Computed values

the gas-phase dissociative electron attachment e⁻ + CF3CHF → C2HF3⁻ + F, parent molecule: 1,2,2,2-tetrafluoroethyl radical; B2GP-PLYP-D3(BJ)//ωB97X-D3(BJ) (remark: not checked against measurements); thermochemical threshold at 0 K 3.49 eV
In-Zn-O in the amorphous phase (In:Zn at. ratio 1:3), Zn atom (neighbours O at 1.93, 1.95 and 2.00 Å; H at 1.69 Å; nearest metal Zn at 2.85 Å; 1.69 Å from the defect) at an O vacancy holding one H (charge +1; as H on metal; the missing O was bonded to 2 In and 2 Zn; nearest metals Zn at 1.8 Å, In at 2.2 Å, In at 2.4 Å, Zn at 2.6 Å and Zn at 3.0 Å); r²SCAN (remark: not checked against measurements; a learned potential made the glass; without the cell's charged background, about 0.2 eV higher per unit of positive charge; with the core hole its sign may differ); initial-state ΔBE(Zn 1s) vs. the Zn mean in the defect-free film 0.54 eV; change in the atom's initial-state Zn 1s binding energy on introducing the defect 0.45 eV
gas-phase dissociative electron attachment e⁻ + 1-C4H8 → C2H5⁻ + C2H3, parent molecule: 1-butene; r2SCAN-D4//ωB97X-D3(BJ) (remark: not checked against measurements); thermochemical threshold at 0 K 4.29 eV
charge-compensated Mg-doped HfO₂, space group Pbcn (No. 60), 3.12% cation-site doping, 1.56% of O sites vacant, epitaxial constraint: polar phase (111), biaxial strain +3%, orientation of lowest energy for this phase, 1 SQS, Hf₃₁MgO₆₃; r2SCAN+rVV10 (remark: not checked against measurements); theoretical bandgap energy (counting any defect levels) 4.44 eV
molybdenum oxide tribromide (MoOBr₃) [P2₁/c, #14]; optB88-vdW//rev-vdW-DF2 (remark: not checked against measurements; open d shells are described poorly without a U); formation enthalpy (from solid Mo and O₂ gas and Br₂ gas) -1.24 eV atom⁻¹
KNbO₃ (perovskite), R3m phase, (001) film, biaxial strain of 0%, a ≤ b in pseudocubic notation; LDA (remark: not checked against measurements; the cell is polar, so this may be a frozen ferroelectric's response); P_ion (formal charges) 19.8 μC/cm²
gas-phase reaction MoHCl4 → MoCl3 + HCl; ωB97M-V//PBE0-D3(BJ) (remark: not checked against measurements; unsure, as CCSD(T) disagrees; spin-contaminated; the products need a change of spin); enthalpy of activation, ΔH‡, at T = 298 K for one step 82.2 kJ/mol; one-step activation free energy at 298 K and 1 bar 76 kJ/mol; one-step activation free energy at 500 K and 1 bar 73 kJ/mol; one-step activation free energy at 700 K and 1 bar 70 kJ/mol
titanium-doped wurtzite GaN (18.8% of the cation sites) with 6.25% compensating cation vacancies, fully relaxed, single Ga₃₆Ti₉N₄₈ SQS; r²SCAN (remark: not checked against measurements); kt2 (electromechanical coupling) 2.9 %
reaction Ti(CH3)2Cp2(g) + 4 SiHCl3(g) + 4 H2(g) → TiSi2(s) + 2 SiCl4(g) + 6 C2H4(g) + 4 HCl(g); CCSD(T) with measured sublimation enthalpies and rev-vdW-DF2's formation energy of the solid; enthalpy change of the reaction at 298 K 3.80 eV
prereaction complex for gas-phase formation of RhH(CH₃)Cl(CO)₂ from RhCl(CO)₂ and CH₄ by oxidative addition (OA), singlet spin state; PBE0-D3(BJ)//ωB97X-D3(BJ) (remark: not checked against measurements); H(298 K) − ΣH(free reactants, 298 K) -39.4 kJ/mol
CH₃N(CH₃)CHCHN(CH₃)CH₃/Co(0001) adsorption system; rev-vdW-DF2 (remark: this method missed its lab check); adsorption energy (negative values indicate binding) -1.94 eV; formation energy taking CH₄(g), NH₃(g) and H₂(g) as reference states 4.86 eV
H_i defect in amorphous In-Ga oxide, cation ratio In:Ga = 1:1, N = 180 atoms, sample 6; r2SCAN + transition-state theory (remark: a learned potential made the glass; the activation energy is too high, to judge by measurements); log10 D (cm²/s) at 100 °C, q = +1 -19.8; log10 D (cm²/s) at 200 °C, q = +1 -15.8; log10 D (cm²/s) at 300 °C, q = +1 -13.2; log10 D (cm²/s) at 400 °C, q = +1 -11.4